First-principles data

| Crystal | Space group | Theory | Holes' least distance to the next band, among the states near their edge [eV] | Hole mass in the lightest direction [mₑ] | Distance from the holes' edge to the other spin's [eV] | Holes' distance to the next band at their edge [eV] |
|---|---|---|---|---|---|---|
| As2BaO8Pt | C2/m | r²SCAN | 0.84 | 1.41 | 0.00 | 1.33 |